When a CsCl-structured polycrystalline IrAl metallization line with a 1 nm insulating liner (trench twice as deep as wide, 295 K, diffuse walls, grains as long as the conductor is wide) is calculated with r²SCAN + a Boltzmann-Landauer line model (remark: not checked against measurements; some of the line model's inputs missed their lab checks; the comparison may favor copper; the functionals differ widely on the bulk resistivity; the grain boundaries' resistance may not be converged), the resistance ratio versus Cu with 2 nm liner at 10 nm trench width is 8.01, the resistance ratio versus Cu with 2 nm liner at 20 nm trench width is 9.48 and the resistance ratio versus Cu with 2 nm liner at 50 nm trench width is 8.02.
We ran r²SCAN + a Boltzmann-Landauer line model on a polycrystalline hcp Ru interconnect line with a 1 nm nonconducting liner (trench twice as deep as wide, 295 K, diffuse walls, grains as long as the conductor is wide) (remark: not checked against measurements; some of the line model's inputs missed their lab checks; the comparison may favor copper; the functionals differ widely on the bulk resistivity; the grain boundaries' resistance may not be converged) and found that its resistance ratio versus Cu with 2 nm liner at 10 nm trench width is 1.20, its resistance ratio versus Cu with 2 nm liner at 20 nm trench width is 1.90 and its resistance ratio versus Cu with 2 nm liner at 50 nm trench width is 2.70.
We ran r²SCAN + a Boltzmann-Landauer line model on a polycrystalline fcc Au interconnect line with a 1 nm nonconducting liner (trench twice as deep as wide, 295 K, diffuse walls, grains as long as the conductor is wide) (remark: not checked against measurements; some of the line model's inputs missed their lab checks; the comparison may favor copper; the functionals differ widely on the bulk resistivity; the grain boundaries' resistance may not be converged; the grain boundaries' resistance may depend on the cell) and found that its resistance ratio versus Cu with 2 nm liner at 10 nm trench width is 0.794, its resistance ratio versus Cu with 2 nm liner at 20 nm trench width is 1.14 and its resistance ratio versus Cu with 2 nm liner at 50 nm trench width is 1.41.
When a polycrystalline CsCl-type RuAl interconnect line with a 0.5 nm nonconducting liner (trench twice as deep as wide, 295 K, diffuse walls, grains as long as the conductor is wide) is calculated with r²SCAN + a Boltzmann-Landauer line model (remark: not checked against measurements; some of the line model's inputs missed their lab checks; the comparison may favor copper; the grain boundaries' resistance may not be converged; a grain boundary is taken without spin, though a magnetic state lies lower; another form of a grain boundary would change it), the resistance ratio versus Cu with 2 nm liner at 10 nm trench width is 1.46, the resistance ratio versus Cu with 2 nm liner at 20 nm trench width is 2.38 and the resistance ratio versus Cu with 2 nm liner at 50 nm trench width is 3.18.
When a polycrystalline fluorite CoSi2 interconnect line with a 1 nm nonconducting liner (trench twice as deep as wide, 295 K, diffuse walls, grains as long as the conductor is wide) is calculated with r²SCAN + a Boltzmann-Landauer line model (remark: not checked against measurements; some of the line model's inputs missed their lab checks; the comparison may favor copper; the grain boundaries' resistance may not be converged; a grain boundary is taken without spin, though a magnetic state lies lower; the grain boundaries' resistance may depend on the cell), the resistance ratio versus Cu with 2 nm liner at 10 nm trench width is 2.80, the resistance ratio versus Cu with 2 nm liner at 20 nm trench width is 3.88 and the resistance ratio versus Cu with 2 nm liner at 50 nm trench width is 4.64.
We ran r²SCAN + a Boltzmann-Landauer line model on a polycrystalline fcc Rh interconnect line with no liner (trench twice as deep as wide, 295 K, diffuse walls, grains as long as the conductor is wide) (remark: not checked against measurements; some of the line model's inputs missed their lab checks; the comparison may favor copper; the functionals differ widely on the bulk resistivity) and found that its resistance ratio versus Cu with 2 nm liner at 10 nm trench width is 0.507, its resistance ratio versus Cu with 2 nm liner at 20 nm trench width is 1.03 and its resistance ratio versus Cu with 2 nm liner at 50 nm trench width is 1.70.